Simulation summary

HSE06 gives TiSTe [P-6m2] a density of states within about 0.2 eV of the Fermi level of 0.286 states/eV per atom, a spin polarisation near the Fermi level of 40.34 % and a largest spin moment on one atom of 0.119 μB.
r2SCAN+rVV10 predicts that orthorhombic GaMoO4 [Cmmm] has a density of states within about 0.2 eV of the Fermi level of 0.206 states/eV per atom.
MS2 gives orthorhombic ruthenium diboride (RuB2) [Pmmn] (shear strain of +1.5% between the [001] and [100] directions) a density of states within about 0.2 eV of the Fermi level of 0.183 states/eV per atom.
HSE06 predicts that rhombohedral PbGe8C [R3m] (remark: doubtful) has a density of states within about 0.2 eV of the Fermi level of 0.070 states/eV per atom.
PBEsol predicts that hexagonal PtBaTe [P-6m2] has a density of states within about 0.2 eV of the Fermi level of 0.199 states/eV per atom, a shear modulus (Hill average) of 27.46 GPa, a Young's modulus (Hill average) of 72.25 GPa, an elastic constant C11 of 128.7 GPa, an elastic constant C12 of 82.05 GPa and an elastic constant C13 of 33.28 GPa.
PBEsol+SOC gives Ta2V2WMo [P4mm] a density of states within about 0.2 eV of the Fermi level of 1.061 states/eV per atom.
v2-sregTM gives Nb3Cu [Cmmm] a density of states within about 0.2 eV of the Fermi level of 0.831 states/eV per atom and a mean Fermi velocity of 4.142 10⁵ m/s.
TM gives HgSb2 [I4122] a density of states within about 0.2 eV of the Fermi level of 0.238 states/eV per atom.
r2SCAN predicts that rhombohedral Bi2AlIn [R3m] has a density of states within about 0.2 eV of the Fermi level of 0.034 states/eV per atom.
PBEsol predicts that orthorhombic RuW3 [Immm] has a density of states within about 0.2 eV of the Fermi level of 0.823 states/eV per atom and a mean Fermi velocity of 4.291 10⁵ m/s.
PBEsol+SOC predicts that RhCu [R-3m] (on the lattice of PtCu) has a density of states within about 0.2 eV of the Fermi level of 1.419 states/eV per atom and a largest spin moment on one atom of 0.002 μB.
SCAN gives trigonal Al2In2PSb3 [P3m1] a density of states within about 0.2 eV of the Fermi level of 0.045 states/eV per atom.
HSE06 gives tetragonal MnCu4Se4 [I-42m] (8 GPa) a density of states within about 0.2 eV of the Fermi level of 0.318 states/eV per atom, a spin polarisation near the Fermi level of 50.17 % and a largest spin moment on one atom of 4.076 μB.
HSE06 gives MoAs [P-6m2] (on the lattice of MoP) a density of states within about 0.2 eV of the Fermi level of 0.257 states/eV per atom and a mean Fermi velocity of 8.765 10⁵ m/s.
LDA predicts that orthorhombic AlAuCaSr [Amm2] (in the SrCaAuZn lattice) has a density of states within about 0.2 eV of the Fermi level of 0.823 states/eV per atom and a mean Fermi velocity of 3.876 10⁵ m/s.
HSE06 gives B2 AlIr [Pm-3m] (-0.75% [001] uniaxial strain) a density of states within about 0.2 eV of the Fermi level of 0.142 states/eV per atom, an energy relative to the unstrained cell of 0.884 meV/atom and a uniaxial stress, positive in tension of -2.802 GPa.
HSE06 gives rhombohedral CdZrNAs [R-3m] a density of states within about 0.2 eV of the Fermi level of 0.080 states/eV per atom.
HSE06 gives HfTa2VC3 [R3m] a density of states within about 0.2 eV of the Fermi level of 0.536 states/eV per atom.
HSE06 gives tetragonal Mo5Nb2Ta [I4/mmm] a density of states within about 0.2 eV of the Fermi level of 0.453 states/eV per atom.
HSE06 gives GeSbTe3 [R3m] a density of states within about 0.2 eV of the Fermi level of 0.619 states/eV per atom.
LDA gives orthorhombic dicobalt carbide (Co2C) [Pnnm] a density of states within about 0.2 eV of the Fermi level of 0.946 states/eV per atom.
BEEF-vdW predicts that trigonal Y3AsS2 [P-3m1] (in the Sc3AsS2 lattice) has a density of states within about 0.2 eV of the Fermi level of 0.323 states/eV per atom.
PBEsol gives rhombohedral CuSr [R-3m] a density of states within about 0.2 eV of the Fermi level of 0.582 states/eV per atom, a Drude plasma energy (mean over directions) of 3.755 eV, a Drude plasma energy (in the basal plane) of 3.677 eV, a Drude plasma energy (along c) of 3.908 eV, a resistivity times mean free path, ρλ (mean over directions) of 20.69 10⁻¹⁶ Ω m² and a resistivity times mean free path, ρλ (in the basal plane) of 21.50 10⁻¹⁶ Ω m².
LDA (VWN) gives hexagonal InHf4B2P [P-6m2] (in the Nb4InB2P lattice) a density of states within about 0.2 eV of the Fermi level of 0.454 states/eV per atom.
PBEsol predicts that hexagonal Sn3Au2Sc3 [P-62m] (in the Sc3Ir2Sn3 lattice) has a density of states within about 0.2 eV of the Fermi level of 0.519 states/eV per atom.
PBEsol gives hexagonal CuYAs [P63/mmc] a density of states within about 0.2 eV of the Fermi level of 0.571 states/eV per atom, a Drude plasma energy (mean over directions) of 3.988 eV, a Drude plasma energy (in the basal plane) of 4.161 eV, a Drude plasma energy (along c) of 3.617 eV, a resistivity times mean free path, ρλ (mean over directions) of 13.99 10⁻¹⁶ Ω m² and a resistivity times mean free path, ρλ (in the basal plane) of 13.21 10⁻¹⁶ Ω m².
GFN1-xTB (tight binding) predicts that WC-type ZrS [P-6m2] (+1% biaxial strain in the (10-10) plane) has a density of states within about 0.2 eV of the Fermi level of 1.464 states/eV per atom, a mean Fermi velocity of 0.627 10⁵ m/s, an energy relative to the unstrained cell of 1.672 meV/atom and a mean in-plane stress, positive in tension of 1.217 GPa.
r2SCAN gives MgYGaGe2 [P3m1] a density of states within about 0.2 eV of the Fermi level of 0.130 states/eV per atom, a Drude plasma energy (mean over directions) of 1.726 eV, a Drude plasma energy (in the basal plane) of 1.810 eV, a resistivity times mean free path, ρλ (mean over directions) of 76.52 10⁻¹⁶ Ω m², a resistivity times mean free path, ρλ (in the basal plane) of 68.82 10⁻¹⁶ Ω m² and a resistivity times mean free path, ρλ (along c) of 98.58 10⁻¹⁶ Ω m².
AM05 gives PdNiSn [P4/nmm] a density of states within about 0.2 eV of the Fermi level of 0.262 states/eV per atom.
PBEsol+SOC gives Hf2ZrTiN4 [Pmm2] a density of states within about 0.2 eV of the Fermi level of 0.348 states/eV per atom.
r2SCAN+SOC predicts that trigonal In4NSb3 [P3m1] has a density of states within about 0.2 eV of the Fermi level of 0.150 states/eV per atom.
OFR2 predicts that Al2Sn2Se3S [Fmm2] (-4.5% uniaxial strain along [010], other dimensions held) has a density of states within about 0.2 eV of the Fermi level of 0.235 states/eV per atom, an energy relative to the unstrained cell of 9.282 meV/atom and a uniaxial stress, positive in tension of -2.913 GPa.